Calculated properties

Within PBEsol on HSE06 geometries, the Rh$_\text{Zr}$ defect in baddeleyite (zirconia) (charge 0, spin 1/2, about C1 symmetry, nucleus: Zr with 7 O at 2.07 to 2.27 Å, 3.61 Å from the atom with the most spin) (remark: hardly checked against measurements for such a metal; the isotropic part lacks core polarization) is found to have a Zr-91 spin-dipolar hyperfine constant A$_{dip}$ (A∥ = A$_{iso}$ + 2A_dip) of -1.21 MHz.

Within HSE06, Y$_\text{Hf}$–W$_\text{Hf}$ in HZO (HfZrO$_{4}$) (Pc, #7) (polar orthorhombic phase, Hf and Zr in alternate (001) planes, charge -1, spin 1, about C1 symmetry, nucleus: Zr with 7 O at 2.04 to 2.31 Å, 3.43 Å from the atom with the most spin) (remark: hardly checked against measurements for such a metal; the isotropic part lacks core polarization) is found to have a Zr-91 spin-dipolar hyperfine constant A$_{dip}$ (A∥ = A$_{iso}$ + 2A_dip) of -0.45 MHz.

Within r2SCAN on HSE06 geometries, V$_\text{Si}$–V$_\text{O}$ in zircon (ZrSiO$_{4}$) (charge -1, spin 1/2, about C1 symmetry, nucleus: Zr with 8 O at 1.92 to 2.38 Å, 4.51 Å from the atom with the most spin) (remark: this charge is never the stable one; the isotropic part lacks core polarization; in a test radical the isotropic part was over 25% off the all-electron value) is found to have a Zr-91 spin-dipolar hyperfine constant A$_{dip}$ (A∥ = A$_{iso}$ + 2A_dip) of -1.01 MHz.